DFT results

gas-phase ion-pair formation e⁻ + AsH(OiPr)2 → As(OiPr)2⁺ + H⁻ + e⁻ / ωB97M-V//ωB97X-D3(BJ) (remark: not checked against measurements) / thermodynamic threshold energy at 0 K: 8.69 eV